Simulation summary

With TM, we obtain for Cs4Bi3SbN4 (Cm, monoclinic) (remark: doubtful: it includes the strain energy of another functional's geometry) a ΔH_mix relative to CsBiN (C2/m) and CsSbN (C2/m) of -0.572 meV atom⁻¹.